PBEsol ΔSCF on r2SCAN+rVV10 geometries gives a surface Ti atom (bonded to 5 N, and to Cl of the adsorbate; 0.1 Å below the adsorbate-free surface's top heavy atom; one of 3 alike) beside the adsorbed product of the step AlCl3 → AlCl2* + Cl* on clean (100) surface of TiN (at a coverage of 0.86/nm²) (remark: its lab check passed, but had no case like this; its calibration, in a metal, may not carry over; the product may have lower forms) a BE(Ti 2p3/2) relative to the Fermi edge with single-line experimental calibration of 454.89 eV.
PBEsol ΔSCF on r2SCAN+rVV10 geometries predicts that a surface Ti atom (bonded to 6 O; 1.6 Å below the adsorbate-free surface's top heavy atom) beside reacted MeSO3H (split into CH3O3S (on Ti) and H (on O)) on hydroxylated anatase TiO2(001), with 4.7 terminal OH per nm² (coverage 0.78 per nm²) (remark: its lab check passed, but had no case like this; the real surface's full reconstruction is left out; its calibration, in a metal, may not carry over; other products may be lower; less sure for a transition metal in a compound) has a Ti 2p3/2 binding energy (referenced to the vacuum level of the adsorbate-free surface, calibrated to one measured line) of 462.88 eV.